First-principles data

We ran r2SCAN+rVV10 on a (021)-oriented surface of P4S4 in #14 and found that its surface energy σ is 0.15 J/m2.
We ran HSE06 hybrid DFT on YSc5N6 in #12 and found that its calculated smallest direct band-gap energy E_g,dir is 1.85 eV.
When β-V2O5 in P21/m is calculated with r2SCAN+rVV10, the separation between the STH level and the top of the valence band is 0.96 eV and the energy gain upon hole self-trapping is 0.322 eV.
We ran r2SCAN+U on NbV3O8 in #38 (element: O) and found that its surface oxygen vacancy formation energy is 2.76 eV.